Computed values

compound	system	theory	remark	result
a free-standing (111) film of 5 cation layers cut from polar orthorhombic (Pca21) ZrO2	polar axis c, with 1 × (O replaced by 2 Cl) on each face per 46 Å² cell	one-shot HSE06 on r²SCAN+rVV10 orbitals and geometries	not checked against measurements; includes the effect of the field from its faces' net charge; it may have no barrier to the lower form; only metastable	area-normalized excess energy ΔE/2A (average of both faces, relative to the crystal and free HCl and H2O at 0 K) 0.656 J m⁻²; energy with respect to the bulk monoclinic (P21/c) phase and isolated HCl and H2O molecules at 0 K 249.6 meV per cation; formation energy of the Cl-substituted slab from the clean slab and HCl with loss of H2O, per O replaced by 2 Cl (negative if favourable) -1.685 eV
a free-standing (201) film of 3 cation layers cut from antipolar orthorhombic (Pbca) HfO2	indexed on a 10.0 × 5.2 × 5.0 Å cell, bare	one-shot HSE06 on r²SCAN+rVV10 orbitals and geometries	not checked against measurements; the film left that phase as it relaxed, and what it became depends on the search	surface excess energy per unit area relative to the parent crystal, averaged over both sides 1.389 J m⁻²; total energy relative to the bulk m-phase (P21/c) 1126.0 meV per cation
a free-standing (001) film of 6 cation layers cut from polar orthorhombic (Pca21) Hf0.5Zr0.5O2	polar axis c, Hf and Zr in alternate planes, with 2 × (O replaced by 2 F) on each face per 26 Å² cell, faces named by its polarization as cut	r²SCAN on r²SCAN+rVV10 geometries	not checked against measurements; the film left that phase as it relaxed, and what it became depends on the search	area-normalized excess energy ΔE/2A (average of both faces, relative to the crystal and free HF and H2O at 0 K) -1.605 J m⁻²; energy with respect to the bulk monoclinic (P21/c) phase and isolated HF and H2O molecules at 0 K -386.3 meV per cation; vacuum level of the positively polarized surface relative to the negatively polarized surface 0.00 eV